{"compound": "magnesium chromium phosphide MgCr₆P₄", "space_group": "P-6m2, No. 187", "system": "neutral point defect Mg_{Cr} (11-fold site), 33-atom cell", "method": "PBEsol+DMFT", "max. long-lived d moment (PM state) [μB]": 0.724, "largest instantaneous d-electron local moment [μB]": 2.077}
{"compound": "La₄Ir₄Zn₃Pd intermetallic", "space_group": "P2/m, No. 10", "method": "PET-OMAD-S (machine-learned potential)", "atomic volume [Å³/atom]": 19}